Simulation summary

the gas-phase dissociative ionization e⁻ + Se(OH)(OEt) → Se(OEt) + OH⁺ + 2 e⁻
functional: PBE0-D3(BJ)//ωB97X-D3(BJ)
remark: not checked against measurements
thermochemical threshold energy at 0 K: 15.74 eV

CH4 adsorbed on Mo(321)
functional: rev-vdW-DF2
longest C-H bond length within the adsorbate: 1.11 Å

layer stack of HfO2 on the (001) surface of silicon, interface 1, the upper (001) face of Si against HfO2
functional: r2SCAN
remark: one small model of the interface; the same calculation in HSE06 missed its lab check
valence band offset (VBM of Si less that of amorphous HfO2): 1.66 eV
conduction band offset (CBM of amorphous HfO2 less that of Si): 2.02 eV

a shorted capacitor of polar (Pca21) Hf0.5Zr0.5O2 (111) between Ru(0001) electrodes, 6 cation planes thick, ordered alloy, hcp Ru strained to fit the film, abrupt single-domain model, polarization counted from cubic fluorite, with 1/2 F added for each outermost cation at its top interface, polarized toward the top interface, at the interface that the polarization points away from
functional: r2SCAN+rVV10
remark: not checked against measurements
areal density of contacts from the film's O to the electrode's Ru: 11.0 per nm²
shortest length of contacts from the film's O to the electrode's Ru: 1.98 Å
mean length of contacts from the film's O to the electrode's Ru: 2.18 Å
areal density of contacts from the film's Zr to the electrode's Ru: 17.7 per nm²
shortest length of contacts from the film's Zr to the electrode's Ru: 2.97 Å
mean length of contacts from the film's Zr to the electrode's Ru: 3.45 Å

β-ZrF4(-111) surface, reaction Zr* + 4 F* + 3 Al(CH3)3(g) → Zr vacancy + ZrF(CH3)3(g) + 3 AlF(CH3)2(g) at a top Zr atom (originally bonded to 6 F), 1.80 nm² cell
functional: HSE06-D3(BJ)//r2SCAN+rVV10
remark: r2SCAN+rVV10 missed its lab check on which materials etch
overall reaction energy per atom removed: 3.37 eV

a-Si3N4 slab terminated by NH2 (4.3 nm⁻²) and NH (4.3 nm⁻²), MoO2Cl2 adsorbed on a full inhibitor layer of CF3COOH (bound by CF3COOH + NH2* → C2O2F3* + NH3; 3.4 per nm²), less one molecule per cell,, 1.16 nm² cell, gas at 10 Pa
functional: transition-state theory on optB88-vdW//r2SCAN+rVV10
remark: not checked against measurements; one patch of a glass that a learned potential made; the slab has a lower form; with estimated vibrations
log10 of the equilibrium fractional coverage by the intact molecule, ignoring reactions (400 °C): -6.2

H2S over fluorinated rutile GeO2(110) bearing F at 5.6 nm⁻² in terminal and 5.6 nm⁻² in bridging sites, coverage 0.93 per nm², intact
functional: r2SCAN+rVV10
shortest nonbonded distance from adsorbate H to surface F: 2.23 Å
largest change in S-H bond length on adsorption: 0.003 Å

hydroxyl-covered monoclinic HfO2(-111) with OH densities of 2.3 nm⁻² (terminal) and 2.3 nm⁻² (bridging), surface Hf atom (bonded to 6 O, and to Cl of the adsorbate; 1.8 Å below the adsorbate-free surface's top heavy atom) beside the adsorbed product of the step O-HfCl3* + H2O → O-HfCl2(OH)* + HCl (earlier: HfCl4 binds at O-H and loses Cl as HCl), coverage 0.76 per nm²
functional: r2SCAN on r2SCAN+rVV10 geometries
remark: the product may have lower forms
Bader charge of Hf (ground state): 2.65 e
Bader charge of Hf (with the core hole, counting its charge): 2.77 e

otherwise H-terminated 4H-SiC(000-1) with bilayer steps, reaction CH3Cl(g) → CH3* + Cl* (dissociative adsorption; CH3 goes to the Si atom and Cl to the C atom) at an atom of a step's edge and the lower terrace's nearest (bare Si and bare C), 2.62 nm² cell
functional: r2SCAN+rVV10
Bader charge of the reacting Si atom at the transition state: 2.82 e
Bader charge of the reacting Cl atom at the transition state: -0.45 e

BaTiO3 in its perovskite form, (001) film clamped to the lattice of SrVO3, space group P4mm, pseudocubic axes a ≤ b, single domain at 0 K and fixed strain
functional: LDA
remark: the same calculation in r2SCAN+rVV10 missed its lab check; the cell is polar, so this may be a frozen ferroelectric's response
mean static permittivity: 35.3
static permittivity normal to the film: 18.2
static permittivity along a: 43.9
static permittivity along b: 43.9
static permittivity along c: 18.2

cubic germanium in #227, Ge PKA, bonded to 4 Ge, 144-atom cell at 0 K, kicked along [0.69 1 -0.38], 54° from pointing at a bonded neighbour, on a line that passes 1.3 Å from the Ge atom 4.5 Å ahead
functional: r2SCAN molecular dynamics
remark: not checked against measurements; may depend on the cell's size, as an interstitial ended nearer an image of its vacancy; from the kinematics of one head-on collision with a free atom
minimum H ion energy to give the threshold recoil (for any lasting damage): 481 eV
minimum He ion energy to give the threshold recoil (for any lasting damage): 131 eV
minimum B ion energy to give the threshold recoil (for any lasting damage): 57.6 eV
minimum F ion energy to give the threshold recoil (for any lasting damage): 39.5 eV
minimum Ar ion energy to give the threshold recoil (for any lasting damage): 28.4 eV
minimum As ion energy to give the threshold recoil (for any lasting damage): 26.0 eV

periodic stack of TiO2 and HfO2 (001) layers sharing one rutile lattice, 1 and 3 cation planes in turn, stress-free, space group Cmmm
functional: r2SCAN+rVV10
remark: not checked against measurements
mean bond length of Hf: 2.077 Å
shortest bond of Hf: 2.055 Å
effective coordination number of Hf: 6
largest displacement of Hf from its ideal site: 0.03 Å
mean bond length of Ti: 1.980 Å
shortest bond of Ti: 1.978 Å